Computed values

1. monoclinic Ta3Nb4Au2 (C2/m): r²SCAN field gradient Vzz (Au) 11.5 ×10²¹ V/m², field gradient's asymmetry (Au) 0.35, quadrupole coupling size (Au) 152 MHz, highest NQR line (Au) 77.3 MHz
2. AuScSnSe3 (Pnma): r2SCAN+rVV10 field gradient Vzz (Au) -33.5 ×10²¹ V/m², field gradient's asymmetry (Au) 0.15, quadrupole coupling size (Au) 444 MHz, highest NQR line (Au) 223 MHz
3. triclinic Na2PdIrF8 (P-1): r²SCAN field gradient Vzz (Ir) -25.9 ×10²¹ V/m², field gradient's asymmetry (Ir) 0.12
4. monoclinic K2AuOH (P2_1/m): r²SCAN field gradient Vzz (Au) -5.65 ×10²¹ V/m², field gradient's asymmetry (Au) 0.51, quadrupole coupling size (Au) 74.8 MHz, highest NQR line (Au) 39.0 MHz